| compound | space group | system | theory | remark | result |
|---|---|---|---|---|---|
| Re impurity at the Mo(110)/bcc-Ta(110) coincidence-site-lattice interface | - | areal solute density 1/0.63 nm⁻², commensurate 9:8 surface cells, θ = 19.5°, ε(Ta) = 1.1%, 1.1% | r2SCAN meta-GGA | not checked against measurements; an idealized interface, with no sites tried inside the Ta; an atom of the conductor has entered the other material | ΔE_seg^s, bulk Mo substitutional site → Mo fracture surface (negative if segregation is favored) -0.21 eV |
| SiO2 on the polar faces of 4H-SiC (model 3) | - | model's 11 Si atoms bonded to three C and one O in the 4H-SiC in a stack | PBEsol on HSE06 geometries | atoms' shifts narrowly missed their lab check; one small model of the interface; the frozen core made Si's shifts 12% too large in test molecules | mean initial-state Si 2p binding-energy shift (relative to the mean line inside the 4H-SiC) 0.25 eV; lowest initial-state Si 2p binding-energy shift (relative to the mean line inside the 4H-SiC) -0.02 eV; highest initial-state Si 2p binding-energy shift (relative to the mean line inside the 4H-SiC) 0.54 eV |
| gaseous InF2Cl⁺ | - | doublet, cation of: chlorodifluoroindium | ωB97X-D3(BJ) | - | harmonic frequency ω_1 (of 6 modes, lowest first) 56 cm-1; harmonic frequency ω_2 (of 6 modes, lowest first) 134 cm-1; harmonic frequency ω_3 (of 6 modes, lowest first) 138 cm-1; harmonic frequency ω_4 (of 6 modes, lowest first) 211 cm-1; harmonic frequency ω_5 (of 6 modes, lowest first) 646 cm-1; harmonic frequency ω_6 (of 6 modes, lowest first) 753 cm-1 |
| amorphous Al₂O₃ film surface with an areal OH density of 7.2/nm² | - | reaction Ru(tmm)(CO)3 → Ru(tmm)(CO)2* + CO (Ru(tmm)(CO)3 = tricarbonyl(trimethylenemethane)ruthenium) at a full inhibitor layer of acetic acid (bound by AcOH + OH* → C2H3O2* + H2O; 5.4 per nm²), less one molecule per cell,, 1.11 nm² slab cell, gas phase at 10 Pa | transition-state theory on optB88-vdW//r2SCAN+rVV10 | not checked against measurements; from a constrained structure, not a true saddle; one patch of a glass that a learned potential made; the final products' energy is unknown; the reference layer relaxed to a lower form; the slab has a lower form; with estimated vibrations | log10(net TOF / s⁻¹) at 150 °C, without competing reactions -30.6; log10(net TOF / s⁻¹) at 250 °C, without competing reactions -24.8; log10(net TOF / s⁻¹) at 350 °C, without competing reactions -20.9 |
| bare C54-phase TiSi₂(001) | - | Cl atom (in Cl4Ta; bonded to Ta, and to Ti of the surface; Cl-Ta 2.53 Å, Cl-surface Ti 2.90 Å) of reacted TaCl5 (split into Cl4Ta (on Si and Ti) and Cl (on Ti)), adsorbed at an areal density of 0.64/nm² | RPBE ΔSCF on r2SCAN+rVV10 geometries | not checked against measurements; the thin slab distorts; the surface is metastable, as it has a lower form; other products may be lower | Cl 2p3/2 CLS w.r.t. site-averaged Ta-bound Cl in TaCl₅(g) (adsorbate-free surface WF added) -3.37 eV |
| bare Pt(111) | - | Ru atom (in C10H9Ru; bonded to 10 C, and to Pt of the surface) of the adsorbed product of the step RuCp2 → C10H9Ru* + H* (RuCp2 dissociates at a C-H bond of a ring), coverage 0.94 per nm² | RPBE ΔSCF on r2SCAN+rVV10 geometries | its lab check passed, but had no case like this; the program warned about the relaxation's electronic state; its calibration, in a metal, may not carry over; the product may have lower forms; less sure for a transition metal in a compound | Ru 3d5/2 XPS peak position on a Fermi-referenced binding-energy scale calibrated with one measured line 280.39 eV |
| one adsorbed Cu atom on an Ta(110) substrate | - | - | transition-state theory on RPBE with r2SCAN+rVV10's prefactor | the same calculation in r2SCAN+rVV10 missed its lab check on barriers | adatom hop rate per path along the easy diffusion direction at 25 °C 1.8e+07 s⁻¹; adatom hop rate per path along the easy diffusion direction at 100 °C 1.7e+08 s⁻¹; adatom hop rate per path along the easy diffusion direction at 250 °C 2.1e+09 s⁻¹; adatom hop rate per path along the easy diffusion direction at 400 °C 8.7e+09 s⁻¹ |
| a-InGaZnO (In:Ga:Zn = 4:1:1) | - | O vacancy holding one H (charge 0; as H on metal; the missing O was bonded to 3 In and 1 Zn; nearest metals In at 1.9 Å, Ga at 1.9 Å, In at 2.5 Å, In at 3.0 Å and Zn at 3.0 Å) | HSE06 hybrid DFT | not checked against measurements; a learned potential made the glass; the structure isn't a minimum in HSE06; it may ionize in a larger cell | energy with respect to the mean of the two adjacent charge states (positive means this state is never stable) 1.85 eV |
| reaction Ru(Me-amd)2(CO)* → Ru(Me-amd)(CO)* + Me-amd* on Ru/Si-terminated CsCl-type RuSi(110) | - | Me-amd: N,N'-dimethylacetamidinate | rev-vdW-DF2 | this method puts whole depositions too far uphill | reaction energy for separately adsorbed reactants and products -0.18 eV |
| NbAs | I41md | free-standing 1.02 nm diameter [100] nanowire, 16 atoms per repeat, as Nb8As8 | RPBE on rescaled r2SCAN geometries | partly reconstructed from the ideal cut | largest atomic moment, m_max 0.97 μ_B; minimum local magnetic moment (negative if antiparallel to the largest) -0.06 μ_B; sum of local magnetic moments per 16-atom cell 1.79 μ_B |
| Y/Ta co-substituted HfO₂ (monoclinic, P21/c) with cation fractions of 12.5% and 12.5%, respectively | - | zero pressure, one Hf₂₄Y₄Ta₄O₆₄ SQS | r2SCAN meta-GGA | not checked against measurements | calculated band gap (counting any defect levels) 3.89 eV |
| c-In₂O₃ | - | zinc-hydrogen pair (Zn_In–Hᵢ), charge 0, C1 symmetry, atom: the defect's H, with 1 O as neighbours | r2SCAN meta-GGA | - | on-site force constant along the stiffest axis (all other atoms fixed) 28.5 eV/Å²; intermediate principal value of the onsite force-constant tensor Φ_ii (all other atoms clamped) 4.63 eV/Å²; smallest eigenvalue of the on-site force-constant matrix with all other atoms held fixed 3.46 eV/Å²; H − D isotopic difference in harmonic zero-point vibrational energy (ZPVE) 86 meV |
| CH₃CHCH* on W(110) | - | - | r2SCAN+rVV10//rev-vdW-DF2 | the same calculation in rev-vdW-DF2 missed its lab check; some starts fell apart, so it may be short-lived | ΔE_form (ref. CH₄(g) and H₂(g)) 1.09 eV |
| one Mo atom replacing one Si atom 6.1 Å under the Si-terminated (111) face of CoSi₂ | - | - | r2SCAN+rVV10 on rescaled rev-vdW-DF2 geometries | the same calculation in rev-vdW-DF2 missed its lab check on pure metals; the thin clean slab is slightly more stable with its upper planes slid | E_f(Mo_Si) with respect to solid Mo and Si 0.65 eV |
| gaseous C3F3 | - | name: trifluoropropargyl radical | ωB97M-V without VV10//ωB97X-D3(BJ) | not checked against measurements | isotropic static electronic polarizability 6.39 Å³ |
| electron-attachment-induced NH₂ loss from gas-phase BH(NH₂)₂ giving BH(NH₂)⁻ | - | - | PBE0-D3(BJ)//ωB97X-D3(BJ) | not checked against measurements | thermochemical threshold E_th(0 K) 5.67 eV |
| N₂ on Al/Co-terminated CoAl(110) | - | - | detailed balance with unit sticking on optB88-vdW//rev-vdW-DF2 | the same calculation in rev-vdW-DF2 missed its lab check on binding energies | log₁₀ of the desorption rate coefficient in s⁻¹ at 200 °C 6.6; log₁₀ of the desorption rate coefficient in s⁻¹ at 300 °C 8.1; log₁₀ of the desorption rate coefficient in s⁻¹ at 400 °C 9.1 |
| N dangling bond (back-bonded to two Si atoms) with added F near the Si₄O₅N₂/Si(001) interface | - | d_int = 3.7 Å (in a-Si₄O₅N₂, from interface #2) | r2SCAN meta-GGA | one site in one model; the site was built around H, so may be tight; a lower structure may be missing; not checked against measurements | binding energy E_b with respect to a free F atom (E_F at the Si VBM, E_b > 0 if bound) 2.58 eV; energy required to remove F as a free atom with E_F at the center of the Si bandgap 2.21 eV; binding energy E_b with respect to a free F atom (E_F at the Si CBM, E_b > 0 if bound) 1.83 eV |
| BN(C(CH₃)(NCH(CH₃)₂))(CH(CH₃)₂) surface species on Co(0001) | - | - | RPBE//rev-vdW-DF2 | the same calculation in rev-vdW-DF2 missed its lab check | reaction energy of formation from gaseous BH₃, NH₃, CH₄ and H₂ 7.29 eV |
| CO adsorbed on amorphous Si2N2O with 1.7 NH2, 3.4 OH and 3.4 NH per nm² | - | coverage 0.85 per nm², reacted: CH2NO (with NH2 from the surface, on Si) | rev-vdW-DF2//r2SCAN+rVV10 | not checked against measurements; one small patch, and a learned potential made the glass; the surface is metastable, as it has a lower form; other products may be lower | reactive adsorption energy relative to the gas-phase molecule (negative = exothermic) -0.44 eV |
| aqueous [Co(NCS)(H₂O)₅]⁺ ion | - | octahedral, quartet, ligand bound by 1 N; ligand, in any protonation state: thiocyanate | B3LYP-D4/C-PCM with no outer waters | - | O–H bond length for the most positively charged H 0.971 angstrom; zero-point vibrational energy (ZPVE) 347.2 kJ/mol; CN_Co 6 |
| the gas-phase dissociative ionization e⁻ + TaCl3(OtBu) → TaCl2(OtBu) + Cl⁺ + 2 e⁻ | - | - | PBE0-D3(BJ)//ωB97X-D3(BJ) | not checked against measurements | thermochemical threshold E_th(0 K) 17.35 eV |
| GaN | - | vacancy-hydrogen pair (V_Ga–Hᵢ), q = +1, S = 3/2, approximate Cs symmetry | HSE06 hybrid DFT | a state with opposed spins is lower; the ground state is unsure | summed spin population Σρ(Ga) -0.03 electrons; summed spin population Σρ(H) 0.04 electrons; summed spin population Σρ(N) 2.99 electrons |
| MoF₄* on B-precovered Mo(110), 23.2 B nm⁻² | - | slab area 1.12 × 10⁻¹⁴ cm² per cell | rev-vdW-DF2 | an adsorbed state may be short-lived; a ligand has nearly left the adsorbed molecule | q_ads (Bader) -0.38 e; work function shift upon adsorption 0.84 eV; highest harmonic vibrational frequency of the adsorbate 644 cm-1 |
| N-doped Σ5 (001) twist grain boundary in fcc Ir | - | 1 solute atom per 0.74 nm² | RPBE | only its sign in r2SCAN was checked against measurements | change in Griffith work of interfacial separation per solute atom (Rice-Wang, negative if embrittling), solute at the energetically preferred site on either fracture surface -2.08 eV |
| CH₃C(CH₂)OH* on Ru(101̄1) | - | - | r2SCAN+rVV10//rev-vdW-DF2 | the same calculation in rev-vdW-DF2 missed its lab check on binding energies | harmonic ΔG_ads at 200 °C, 10 Pa -0.71 eV; harmonic ΔG_ads at 300 °C, 10 Pa -0.42 eV; harmonic ΔG_ads at 400 °C, 10 Pa -0.14 eV |
| HfO₂ (polar orthorhombic, Pca2_1) co-doped with Gd on 12.5% and Si on 6.25% of cation sites, with charge-compensating vacancies on 3.12% of the O sublattice | - | unstressed, one Hf₂₆Gd₄Si₂O₆₂ special quasi-random structure, single-domain, long axis labelled 1, positive 3 along the polarization relative to the fluorite parent phase | r2SCAN meta-GGA | not checked against measurements; the polar phase is strongly distorted | elastic stiffness constant C44 58 GPa; elastic stiffness constant C55 43 GPa; elastic stiffness constant C66 75 GPa |
| reaction Zr(NH₂)₃(g) + e⁻ → Zr(NH₂)₂(g) + NH₂⁻(g) | - | - | r2SCAN-D4//ωB97X-D3(BJ) | not checked against measurements; a ground state's spin is unsure | thermochemical threshold E_th(0 K) 3.87 eV |
| CaNi₂Ge₂ | I4/mmm | - | r2SCAN + SOC | not checked against measurements | (ρ₀λ)_a, constant mean free path 9.08 ×10⁻¹⁶ Ω m²; (ρ₀λ)_c, constant mean free path 11.8 ×10⁻¹⁶ Ω m²; direction-averaged ρ₀λ product (constant mean free path approximation) 9.84 ×10⁻¹⁶ Ω m² |
| Ni₃Al | Pm3̄m | neutral aluminum vacancy (V_Al), Al chemical potential set to that of the pure element | r2SCAN meta-GGA | not checked against measurements; run without spin, though r2SCAN would give the crystal moments | formation energy 3.87 eV |
| pyridine adsorbed on Si(111), with one Cl on each top Si atom | - | molecular adsorbate, areal density 0.87 nm⁻² | r2SCAN+rVV10 | - | adsorbate net charge from Bader analysis 0.02 e; E_vac(after adsorption) − E_vac(before adsorption) -0.04 eV |
| zinc blende CdS | - | germanium replacing sulfur (Ge_S) | HSE06 hybrid DFT | - | nearest-neighbour distance d_NN of Ge (neighbour: S), charge +4 2.37 angstrom; displacement of Ge from the lattice site in charge state +4 2.21 angstrom; nearest-neighbour distance d_NN of Ge (neighbour: S), charge +2 2.39 angstrom; displacement of Ge from the lattice site in charge state +2 1.69 angstrom; nearest-neighbour distance d_NN of Ge (neighbour: Cd), charge 0 2.57 angstrom; displacement of Ge from the lattice site in charge state 0 0.08 angstrom |